DFT results

We ran LAK on r²SCAN geometries on an O atom (bonded to 2 Ga and 1 Zn; 3.49 Å from the defect) at interstitial H (charge -1; as H on metal; nearest metals Zn at 1.7 Å, Zn at 1.7 Å, Ga at 2.8 Å, Ga at 3.0 Å and Ga at 3.4 Å) in amorphous indium gallium zinc oxide with an atomic ratio of In:Ga:Zn = 1:3:2 (remark: such values missed their lab check; a learned potential made the glass; usually not the lowest form at this charge) and found that its ¹⁷O QCC (C_Q) is 6.01 MHz.

We ran HSE06 on r²SCAN geometries on an O atom (bonded to 2 In and 1 Zn; 2.56 Å from the defect) at interstitial H (charge +1; as a hydroxyl; nearest metals Zn at 2.3 Å, In at 2.5 Å, Zn at 2.7 Å, Zn at 2.7 Å and Zn at 2.8 Å) in a-InZnO (In:Zn = 1:3) (remark: such values missed their lab check; a learned potential made the glass; includes a lasting rearrangement of the glass) and found that its ¹⁷O QCC (C_Q) is 4.10 MHz.

When an O atom (bonded to 1 In and 2 Ga at 1.86 to 2.07 Å) in amorphous In-Ga oxide (In:Ga = 1:1) (defect-free, quenched sample 1) is calculated with r²SCAN with semicore states (remark: such values missed their lab check; a learned potential made the glass), the ¹⁷O QCC (C_Q) is 5.69 MHz.

We ran r²SCAN on an O atom (bonded to 2 Ga and 1 Zn; 3.93 Å from the defect) at interstitial H (charge -1; as a hydroxyl; nearest metals Ga at 2.4 Å, In at 2.6 Å, In at 2.8 Å, Ga at 2.8 Å and In at 2.8 Å) in low-density non-crystalline InGaZnO4 (mass density 5.53 g/cm³) (remark: such values missed their lab check; a learned potential made the glass; the structure isn't a minimum in HSE06; metals trap two of the electrons, and in HSE06 such forms are almost never as stable as charge +1; includes a lasting rearrangement of the glass) and found that its ¹⁷O QCC (C_Q) is 5.02 MHz and its η (EFG) is 0.57.

When an O atom (bonded to 1 In and 2 Ga; 3.58 Å from the defect) at interstitial H (charge -1; as a hydroxyl; nearest metals Ga at 2.3 Å, Ga at 2.4 Å, In at 2.6 Å, Ga at 2.8 Å and Ga at 3.0 Å) in a-InGaO (In:Ga = 1:5) is calculated with LAK on r²SCAN geometries (remark: such values missed their lab check; a learned potential made the glass; metals trap two of the electrons, and in HSE06 such forms are almost never as stable as charge +1), the ¹⁷O QCC (C_Q) is 3.56 MHz.

We ran LAK on r²SCAN geometries on an O atom (bonded to 1 Ga and 3 Zn; 3.69 Å from the defect) at an O vacancy holding one H (charge +1; as H on metal; the missing O was bonded to 1 Ga and 2 Zn; nearest metals Ga at 1.8 Å, Zn at 1.9 Å, Zn at 2.3 Å, Zn at 2.6 Å and Ga at 3.3 Å) in amorphous indium gallium zinc oxide with an atomic ratio of In:Ga:Zn = 1:3:6 (remark: such values missed their lab check; a learned potential made the glass; the sign means little, as η is near 1) and found that its ¹⁷O QCC (C_Q) is 1.84 MHz.

We ran LAK on r²SCAN geometries on an O atom (bonded to 3 Ga; 2.48 Å from the defect) at an O vacancy (charge +2; the missing O was bonded to 2 Ga; nearest metals Ga at 2.4 Å, Ga at 2.7 Å, Ga at 3.0 Å, Ga at 3.3 Å and Ga at 3.5 Å) in Ga2O3 in the amorphous state (remark: such values missed their lab check; a learned potential made the glass) and found that its ¹⁷O QCC (C_Q) is 4.43 MHz.

We ran r²SCAN on an O atom (bonded to 1 In and 2 Ga; 1.71 Å from the defect) at an O vacancy (charge +2; the missing O was bonded to 3 In and 1 Ga; nearest metals Ga at 1.6 Å, In at 2.1 Å, In at 2.5 Å, In at 2.8 Å and In at 3.3 Å) in amorphous indium gallium zinc oxide with an atomic ratio of In:Ga:Zn = 4:1:1 (remark: such values missed their lab check; a learned potential made the glass) and found that its ¹⁷O QCC (C_Q) is 5.66 MHz and its η (EFG) is 0.29.

When an O atom (bonded to 1 Ga and 2 Zn; 3.94 Å from the defect) at an O vacancy holding one H (charge +1; as H on metal; the missing O was bonded to 1 In, 1 Ga and 1 Zn; nearest metals Ga at 1.6 Å, In at 2.1 Å, Zn at 2.4 Å, Zn at 3.2 Å and Zn at 3.3 Å) in amorphous indium gallium zinc oxide with an atomic ratio of In:Ga:Zn = 1:1:2 is calculated with r²SCAN (remark: such values missed their lab check; a learned potential made the glass), the ¹⁷O QCC (C_Q) is 4.35 MHz and the η (EFG) is 0.15.

When an O atom (bonded to 1 In, 2 Ga and 1 Zn; 2.38 Å from the defect) at an O vacancy holding one H (charge -1; as H on metal; the missing O was bonded to 2 In and 2 Ga; nearest metals Ga at 2.0 Å, In at 2.1 Å, In at 2.2 Å, Ga at 2.2 Å and In at 3.5 Å) in amorphous indium gallium zinc oxide with an atomic ratio of In:Ga:Zn = 3:2:1 is calculated with LAK on r²SCAN geometries (remark: such values missed their lab check; a learned potential made the glass; metals trap two of the electrons, and in HSE06 such forms are almost never as stable as charge +1; the sign means little, as η is near 1), the ¹⁷O QCC (C_Q) is -2.18 MHz.

When an O atom (bonded to 4 In at 2.09 to 2.46 Å) in amorphous In-Ga-Zn oxide (In:Ga:Zn = 10:1:1) (defect-free, quenched sample 1) is calculated with LAK on r²SCAN geometries (remark: such values missed their lab check; a learned potential made the glass; the sign means little, as η is near 1), the ¹⁷O QCC (C_Q) is 2.08 MHz.

We ran r²SCAN on an O atom (bonded to 3 In and 1 Ga; 3.86 Å from the defect) (the higher in coupling of 2 such) at interstitial H (charge -1; as a hydroxyl; nearest metals Ga at 2.3 Å, In at 2.6 Å, Ga at 2.7 Å, In at 3.0 Å and Ga at 3.5 Å) in amorphous In-Ga oxide (In:Ga = 2:1) (remark: such values missed their lab check; a learned potential made the glass; it may ionize in a larger cell; metals trap two of the electrons, and in HSE06 such forms are almost never as stable as charge +1; includes a lasting rearrangement of the glass) and found that its ¹⁷O QCC (C_Q) is 3.04 MHz and its η (EFG) is 0.39.